HSE06 hybrid DFT predicts that Ge_P in Al2NP (R3m) (25% Ge) has a theoretical gap between the highest occupied and lowest unoccupied levels of 0.000 eV.